compound  system  functional  remark  result
Pca2_1 HfO₂ (011) slab in vacuum (8 cation layers)  polar axis [001], H₂O-covered surfaces (5 H₂O/37 Å² each)  r²SCAN+rVV10  not checked against measurements  d_7,8 (cation layers numbered from the P+ surface) 1.789 Å
a free-standing (110) film of 16 cation layers cut from polar orthorhombic (Pca21) ZrO2  polar axis c, bare  r²SCAN+rVV10  not checked against measurements  distance between cation planes 7 and 8, counting inward from the surface (average of top and bottom faces) 1.596 Å; distance between cation planes 8 and 9, counting inward from the surface (average of top and bottom faces) 2.053 Å
Pca2_1 Hf₀.₅Zr₀.₅O₂ (101) slab in vacuum (8 cation layers)  spontaneous polarization along c, Hf and Zr on alternating atomic planes, 2:1 F-for-O exchange, 3 O replaced per 37 Å² of each surface  r²SCAN+rVV10  not checked against measurements  d_7,8 (cation layers numbered from the P+ surface) 1.714 Å
cubic AlN (110) slab model (rock salt, Fm-3m, 16 cation layers, no substrate)  uncovered surfaces  r²SCAN+rVV10  not checked against measurements  distance between cation planes 7 and 8, counting inward from the surface (average of top and bottom faces) 1.423 Å; distance between cation planes 8 and 9, counting inward from the surface (average of top and bottom faces) 1.427 Å
cubic MgO (210) slab model (rock salt, Fm-3m, 26 cation layers, no substrate)  uncovered surfaces  r²SCAN+rVV10  not checked against measurements  distance between cation planes 7 and 8, counting inward from the surface (average of top and bottom faces) 0.937 Å; distance between cation planes 8 and 9, counting inward from the surface (average of top and bottom faces) 0.934 Å; distance between cation planes 9 and 10, counting inward from the surface (average of top and bottom faces) 0.938 Å; distance between cation planes 10 and 11, counting inward from the surface (average of top and bottom faces) 0.936 Å; distance between cation planes 11 and 12, counting inward from the surface (average of top and bottom faces) 0.936 Å; distance between cation planes 12 and 13, counting inward from the surface (average of top and bottom faces) 0.936 Å